crystal & space group & case & functional & result \\
\hline
minium (Pb3O4) & - & Pb 4f7/2 core electrons & HSE06 & E_B referred to the valence-band maximum (VBM) 134.79 eV \\
Ca2RuO4 & Pbca & Ca 2p3/2 core electrons & HSE06 & E_B referred to the valence-band maximum (VBM) 343.83 eV \\
ordered Ge0.25Si0.75 & P-4m2 & Ge 3d core electrons, reference: germanium, in space group 227 & r2SCAN & E_B referred to the valence-band maximum (VBM) 28.94 eV; XPS binding energy shift -0.42 eV; initial-state contribution to the binding energy shift -0.58 eV; relaxation contribution to the binding energy shift 0.15 eV \\
ordered In0.875Ga0.125P & F-43m & Ga 2p core electrons, reference: gallium, in space group 64 & r2SCAN & E_B referred to the valence-band maximum (VBM) 1116.64 eV; XPS binding energy shift 0.24 eV; initial-state contribution to the binding energy shift -0.47 eV; relaxation contribution to the binding energy shift 0.70 eV \\